DFT results

formula & symmetry & functional & result \\
\hline
Sn₆SbSe₃S₂ & C2/m, monoclinic & r2SCAN+rVV10 & product of resistivity and electron mean free path along the least favourable axis 44.5 ×10⁻¹⁶ Ω m² \\
NbWMo₄ & Cmmm, orthorhombic & r2SCAN & product of resistivity and electron mean free path along the least favourable axis 9.17 ×10⁻¹⁶ Ω m² \\
Ti₃Ta₄Nb₄ & C2/m, monoclinic & r2SCAN & product of resistivity and electron mean free path along the least favourable axis 10.2 ×10⁻¹⁶ Ω m² \\
CaPdGa6 & P4/mmm & r2SCAN & product of resistivity and electron mean free path along the least favourable axis 28.8 ×10⁻¹⁶ Ω m² \\
La8AsSe3S4 & R-3m & r2SCAN+rVV10 & product of resistivity and electron mean free path along the least favourable axis 28.8 ×10⁻¹⁶ Ω m² \\
C14 NbCo2 & P63/mmc & r2SCAN & product of resistivity and electron mean free path along the least favourable axis 13.0 ×10⁻¹⁶ Ω m²; transport spin polarization 1 % \\
La₄NiFe₃O₁₂ & P-1, triclinic & r2SCAN+U & product of resistivity and electron mean free path along the least favourable axis 166 ×10⁻¹⁶ Ω m²; transport spin polarization 100 % \\
FeCoPt₂ & I4/mmm, tetragonal & r2SCAN & product of resistivity and electron mean free path along the least favourable axis 10.7 ×10⁻¹⁶ Ω m²; transport spin polarization 56 % \\
CaZn₅ & Pnma, orthorhombic & r2SCAN & product of resistivity and electron mean free path along the least favourable axis 26.8 ×10⁻¹⁶ Ω m² \\
Ni₁₄CuGa & Amm2, orthorhombic & r2SCAN & product of resistivity and electron mean free path along the least favourable axis 10.1 ×10⁻¹⁶ Ω m²; transport spin polarization 52 % \\
CoRh3Zn2 & P4/mmm & r2SCAN & product of resistivity and electron mean free path along the least favourable axis 16.5 ×10⁻¹⁶ Ω m²; transport spin polarization 27 % \\
Sr₂Pt₆GaB & R-3m, rhombohedral & r2SCAN & product of resistivity and electron mean free path along the least favourable axis 28.0 ×10⁻¹⁶ Ω m² \\
Ca2AuSn3 & Fmmm & r2SCAN & product of resistivity and electron mean free path along the least favourable axis 70.5 ×10⁻¹⁶ Ω m² \\
Rh₃Ga₂Al₂ & R-3m, rhombohedral & r2SCAN & product of resistivity and electron mean free path along the least favourable axis 18.0 ×10⁻¹⁶ Ω m² \\
Cu₂Te₂Se₅ & C2/m, monoclinic & r2SCAN+rVV10 & product of resistivity and electron mean free path along the least favourable axis 218 ×10⁻¹⁶ Ω m² \\
ThFe2Al10 & Cmcm & r2SCAN & product of resistivity and electron mean free path along the least favourable axis 57.6 ×10⁻¹⁶ Ω m² \\
MoNi₄ & I4/m, tetragonal & r2SCAN & product of resistivity and electron mean free path along the least favourable axis 12.5 ×10⁻¹⁶ Ω m² \\
Rh₂PdB₂ & Cc, monoclinic & r2SCAN & product of resistivity and electron mean free path along the least favourable axis 22.6 ×10⁻¹⁶ Ω m² \\
Gd₅Au₂Sb & I4/mcm, tetragonal & r2SCAN & product of resistivity and electron mean free path along the least favourable axis 38.4 ×10⁻¹⁶ Ω m²; transport spin polarization 2 % \\
Y₄SiS₃ & I4/mmm, tetragonal & r2SCAN & product of resistivity and electron mean free path along the least favourable axis 23.5 ×10⁻¹⁶ Ω m² \\
EuCoSiN & P4/nmm & r2SCAN & product of resistivity and electron mean free path along the least favourable axis 76.1 ×10⁻¹⁶ Ω m² \\
Ir₂HfIn & I4/mmm, tetragonal & r2SCAN & product of resistivity and electron mean free path along the least favourable axis 74.4 ×10⁻¹⁶ Ω m² \\
La₃AlC₃ & Pmma, orthorhombic & r2SCAN+rVV10 & product of resistivity and electron mean free path along the least favourable axis 58.0 ×10⁻¹⁶ Ω m² \\
MnRu₆Al₅ & Cmmm, orthorhombic & r2SCAN & product of resistivity and electron mean free path along the least favourable axis 15.1 ×10⁻¹⁶ Ω m² \\
Ni₇AlAs₂Te₂ & I4/mmm, tetragonal & r2SCAN & product of resistivity and electron mean free path along the least favourable axis 76.4 ×10⁻¹⁶ Ω m² \\
La₂MnRh₂ & Immm, orthorhombic & r2SCAN & product of resistivity and electron mean free path along the least favourable axis 24.4 ×10⁻¹⁶ Ω m² \\
Pd2GaAl2 & P-3m1 & r2SCAN & product of resistivity and electron mean free path along the least favourable axis 22.0 ×10⁻¹⁶ Ω m² \\
Zn₂In₃Ga₄ & P-1, triclinic & r2SCAN & product of resistivity and electron mean free path along the least favourable axis 14.8 ×10⁻¹⁶ Ω m² \\
Ba₂Pt₆InSi & C2/m, monoclinic & r2SCAN & product of resistivity and electron mean free path along the least favourable axis 41.0 ×10⁻¹⁶ Ω m² \\
YMgAu₂ & P4/mmm, tetragonal & r2SCAN & product of resistivity and electron mean free path along the least favourable axis 11.4 ×10⁻¹⁶ Ω m² \\
Zr₄AsP₂ & Cmcm, orthorhombic & r2SCAN & product of resistivity and electron mean free path along the least favourable axis 29.1 ×10⁻¹⁶ Ω m² \\
HfRh₆Zn₅ & Cmmm, orthorhombic & r2SCAN & product of resistivity and electron mean free path along the least favourable axis 15.8 ×10⁻¹⁶ Ω m² \\